1. Ru–(cyclic C(CH2CH3)CCHCHCH) fragment on the Ru(10-15) surface: optB88-vdW//rev-vdW-DF2 (remark: the same calculation in rev-vdW-DF2 missed its lab check) formation energy relative to Ru(s), CH4(g) and H2(g) 5.19 eV